Compound & Space group & Theory & Result \\
\hline
cubic La3ScO & #221 & r²SCAN+rVV10 & surface energy of the lowest termination of the easiest face 1.06 J/m²; work function of the lowest termination of the easiest face 2.81 eV \\
trigonal AlSiCN & #156 & DFT (r2SCAN) & electronic permittivity by r2SCAN 5.36 \\
cubic KTiO(OH)3 (201) surface & #198 & DFT (r2SCAN) & surface energy 0.26 J/m² \\
In4W6N9 & P-6m2 & r²SCAN+rVV10 & mean surface energy of the equilibrium shape 1.24 J/m²; share of the equilibrium shape on its main form of face 63 %; flatness of the equilibrium shape 3.52; elongation of the equilibrium shape 1; sphericity of the equilibrium shape 0.71; formation energy of a 5 nm particle -0.319 eV per atom \\
Re5CN & P-6m2 & DFT (r2SCAN) & bulk modulus 417 GPa \\
monoclinic Mg3HfBe2B26 & #5 & hybrid DFT (HSE06) & computed least direct gap 1.49 eV; computed band gap with spin-orbit coupling 1.41 eV \\
TiV2C2 & R-3m & DFT (r2SCAN) & energy of formation -0.74 eV per atom \\
orthorhombic LuMn2SiN & #63 & DFT (r2SCAN) & largest atomic moment 2.50 μB; magnetisation 0.00 T; size of the spin polarisation at Fermi level 0.00 %; lead of parallel spins over the best other order -142 meV per magnetic atom \\
orthorhombic CaTiO3 (100) surface & - & DFT (r2SCAN) & ionization potential 6.40 eV \\
tetragonal Rh2NbAl (112) surface & #139 & RPBE & adsorption energy of H by RPBE -0.37 eV \\
monoclinic Li4CdGe2Te2Se5 & #9 & r²SCAN+rVV10 & energy of formation -0.80 eV per atom \\
cubic Mn4GeAs3 & #221 & DFT (r2SCAN) & density 6.11 g/cm³; energy above competing phases 88 meV/atom; cohesive energy 3.47 eV/atom; states at Fermi level 0.29 per eV per atom \\